DFT results

Formula; Space group; Case; Theory; Remark; Result
gas-phase reaction SiH2(NHtBu)2 + HF → SiHF(NHtBu)2 + H2; -; -; transition-state theory on ωB97M(2)//PBE0-D3(BJ); "not checked against measurements; the barrier from the reactants' complex may be much higher"; "base-10 logarithm of the per-molecule reaction rate in s⁻¹ at 200 °C and p(co-reactant) = 100 Pa -9.9; base-10 logarithm of the per-molecule reaction rate in s⁻¹ at 300 °C and p(co-reactant) = 100 Pa -7.7; base-10 logarithm of the per-molecule reaction rate in s⁻¹ at 400 °C and p(co-reactant) = 100 Pa -6.2"
gaseous TaCl4(OCH2CF3); -; -; PBE0-D3(BJ); -; "dipole moment 2.43 D; E_HOMO -8.94 eV; calculated ΔE_HOMO-LUMO 6.01 eV; E_ZPVE 139.4 kJ/mol; absolute entropy at 298 K (standard state) 513 J/(mol K); strongest infrared absorption peak, harmonic wavenumber 1217 cm^-1"
alpha-quartz SiO2; P3221; interstitial Ir, charge +1, spin 1, about C2 symmetry, nucleus: Si with 4 O at 1.60 to 1.63 Å, 3.4 Å from the atom with the most spin, mean of 2 alike; r2SCAN on HSE06 geometries; the isotropic part lacks core polarization; "²⁹Si Fermi contact term 1.19 MHz; silicon-29 dipolar hyperfine coupling constant (A∥ − A_iso)/2 -0.36 MHz"
NH2 at an selenium site in freestanding monolayer 2H-MoSe2; -; -; HSE06 hybrid DFT; "a charge is only barely stable; such values missed their lab check"; "charge-state transition level (0/-) referenced to the VBM 1.96 eV; charge-state transition level (0/-) under the CBM 0.02 eV; CTL (0/-1) w.r.t. vacuum -3.77 eV"
interstitial H atom in the vicinity of the a-HfO2/a-Al2O3 interface; -; distance to interface 2 = 1.4 Å, in a-Al2O3, CN(O) = 1 at q = +1, CN(Hf) = 2 at q = -1, EF - E_VBM(a-HfO2) = 0, μ referenced to H2 molecules; HSE06 hybrid DFT; "one site in one model; the H stays a proton, with its electrons on the stack's own atoms; not checked against measurements"; defect formation energy in charge state 0 1.83 eV
2H-MoTe2; No. 194; Mo-site As; HSE06 hybrid DFT; "a charge may not be stable; this method missed its lab check"; "charge-state transition level (-/2-) referenced to the VBM 1.02 eV; charge-state transition level (-/2-) under the CBM 0.19 eV"
rutile TiO2 codoped with 1 Be_Ti and 2 Ta_Ti per 16 f.u.; -; stress-free Cm structure, most stable atomic arrangement found, ideal rutile cell setting (a ≤ b); DFT (PBEsol); "not checked against measurements; the rutile cell is partly reconstructed; the rutile cell can't hold a distortion that may lower it"; "cell length a 4.608 Å; lattice parameter b 4.665 Å; cell parameter along the c axis 2.942 Å; volume per formula unit 31.61 Å3; largest cell-angle deviation Δθ_max from 90° 0.1 deg"
reaction of NH2OH with Si(OH)(OSiH3)3 in water to give Si(OH)(ONH2)(OSiH3)2 and SiH3(OH); -; undissociated solutes at 1 mol L⁻¹ in pure water, no explicit solvent molecules; LC-ωPBE-D3(BJ)/SMD//B3LYP-D4; checked against only a few measurements; change in Gibbs energy on reaction at 25 °C 20.9 kJ/mol
2-atom W cluster on TiN(111) terminated by a complete O layer at the positions of the next N layer; -; -; r2SCAN+rVV10; "an idealized termination; this method missed its lab check; reactions weren't searched for, so a lower one may exist"; energy of the surface-bond-breaking configuration relative to the lowest-energy intact configuration -1.97 eV
hydroxylated monoclinic HfO2(-111) surface (2.3 terminal OH/nm², 2.3 bridging OH/nm²); -; "surface Hf atom (bonded to 6 O, and to Cl of the adsorbate; 1.8 Å below the adsorbate-free surface's top heavy atom; one of 3 alike) beside reacted HfCl4 (split into Cl3Hf (on Hf and O) and Cl (on Hf)), 0.76 nm⁻² coverage"; PBEsol ΔSCF on r2SCAN+rVV10 geometries; "its lab check passed, but had no case like this; other products may be lower; less sure for a transition metal in a compound"; ΔBE(Hf 4f7/2) vs. the substrate peak 0.08 eV
low-density a-InGaZnO4 (ρ = 5.53 g/cm³); -; "O atom (bonded to 3 In; 2.95 Å from the defect) at an O vacancy holding one H (charge -1; as H on metal; the missing O was bonded to 4 In; nearest metals In at 1.9 Å, In at 2.0 Å, In at 2.5 Å, In at 2.7 Å and Ga at 3.6 Å)"; HSE06 on r2SCAN geometries; "such values missed their lab check; a learned potential made the glass; metals trap two of the electrons, and in HSE06 such forms are almost never as stable as charge +1; includes a lasting rearrangement of the glass"; ¹⁷O quadrupole coupling constant (C_Q) 3.70 MHz
amorphous In-Ga-Zn-O (In:Ga:Zn = 2:1:1); -; O atom (bonded to 2 In and 1 Zn at 1.93 to 2.21 Å), defect-free, melt-quenched sample 3; r2SCAN meta-GGA; "such values missed their lab check; a learned potential made the glass"; "¹⁷O quadrupole coupling constant (C_Q) 1.87 MHz; asymmetry parameter η of the electric field gradient tensor 0.64"
pristine Cu(111); -; ordered monolayer of the phosphonic acid C18H39O3P (R-PO(OH)2 → RPO3* + H2, R = octadecyl), areal density 3.64 nm⁻², 1-molecule supercell; r2SCAN+rVV10 on rev-vdW-DF2 geometries; "this kind of calculation missed its lab check; such changes were mostly too negative"; ΔWF upon coating -0.79 eV
Al; Fm-3m; Si-O pair (Si on Al's site and interstitial O), 108-site supercell; PBEsol on rescaled r2SCAN geometries; "not checked against measurements; takes r2SCAN's k-mesh correction, which is too large for this functional; may not be converged with the k-mesh; only an order of magnitude, with no vibrational entropy"; "log10 of the equilibrium association constant K = [XY]/([X][Y]) in dilute solution at 100 °C (pair and free-solute concentrations per host atom) 1.4; log10 of the equilibrium association constant K = [XY]/([X][Y]) in dilute solution at 400 °C (pair and free-solute concentrations per host atom) 1.2"
Hf0.5Zr0.5O2 in the polar orthorhombic Pca2_1 phase; -; film orientation (011), biaxial strain +2%, alloy model: one Hf16Zr16O64 SQS, domain state: single, tensor axes: 1 = long axis, 3 = P direction from the fluorite reference; DFT-LDA; not checked against measurements; "stiffness tensor element c11 341 GPa; stiffness tensor element c22 373 GPa; stiffness tensor element c33 368 GPa; stiffness tensor element c23 119 GPa; stiffness tensor element c13 98 GPa; stiffness tensor element c12 130 GPa"
HF-assisted hydrolysis of the Ge–Si bond in the SiGe cluster model GeH2(SiH3)-SiH3 in aqueous solution; -; reactants plus 3 explicit H2O, etchant conc. 1 M, direct non-adduct route; ωB97M-V/C-PCM//B3LYP-D4; "this method missed its lab check; the change with temperature is unreliable; ωB97M-V's barriers for Ge and SiGe are far above those from measured etch rates"; per-bond log10 TST rate (rate in s⁻¹) for 1 M etchant at T = 80 °C -17.3
hcp Co; P63/mmc; Cd on Co's site; DFT (PBEsol); -; "site-projected magnetic moment at the solute, μ_solute 0.0 Bohr magnetons; defect-induced magnetic moment change ΔM -2.5 Bohr magnetons"
gas-phase reaction BH2Br → BH2 + Br; -; -; a collision-limit estimate on PBE0-D3(BJ); not checked against measurements; "log10(k∞,max/s⁻¹) at 200 °C -32.3; log10(k∞,max/s⁻¹) at 300 °C -23.8; log10(k∞,max/s⁻¹) at 400 °C -17.8"
amorphous Al2O3 with 7.2 OH per nm²; -; "H2O adsorbed on a full inhibitor layer of (dimethylamino)trimethylsilane (bound by SiMe3(NMe2) + H* → SiC3H9* + C2H7N; 2.7 per nm²), 1.11 nm² cell"; ωB97M-V//r2SCAN+rVV10; "r2SCAN+rVV10 missed its lab check on layers' densities and losses; one patch of a glass that a learned potential made; the slab has a lower form"; adsorption energy for molecular (undissociated) adsorption, negative if favourable -0.89 eV
the gas-phase ligand exchange ZrCl4 + SiH3N(CH3)2 → Zr(N(CH3)2)Cl3 + SiH3Cl; -; -; transition-state theory with Eckart tunneling on r2SCAN-D4//ωB97X-D3(BJ); not checked against measurements; "log10(k∞/cm³ molecule⁻¹ s⁻¹) at 100 °C -19.4; log10(k∞/cm³ molecule⁻¹ s⁻¹) at 200 °C -18.6; log10(k∞/cm³ molecule⁻¹ s⁻¹) at 300 °C -18.0; log10(k∞/cm³ molecule⁻¹ s⁻¹) at 400 °C -17.5"
bare Ru(0001) surface; -; full inhibitor layer of butanoic acid (bound by nPrCOOH → C4H7O2* + ½ H2), supercell area 1.57 nm², surface density 6.3 molecules per nm²; r2SCAN+rVV10; -; "maximum pinhole diameter after loss of the most weakly bound molecule 1.8 Å; vdW surface coverage fraction 1; diameter of the widest gap between adsorbed molecules 0.0 Å; average height of each molecule's highest atom above the surface 6.6 Å"
gaseous CoS⁺; -; quintet, cation of: cobalt monosulfide; ωB97M-V//ωB97X-D3(BJ); the singlet is spin-contaminated, so the true gap may differ much; singlet–quintet electronic energy gap, E(singlet) − E(quintet) 0.52 eV
wurtzite ZnO alloyed with Mg at 58.3% of the cation sites; -; no applied stress, one SQS realization with cell contents Mg28Zn20O48; r2SCAN+rVV10; -; "volume per cation 23.43 Å3; c/a axial ratio 1.574; mean u parameter 0.3867"
the reaction SiHI* → SiI* + H* on Si-terminated PtSi(011) (axes b < a < c); -; -; r2SCAN+rVV10//rev-vdW-DF2; not checked against measurements; reaction energy with each species adsorbed separately -0.61 eV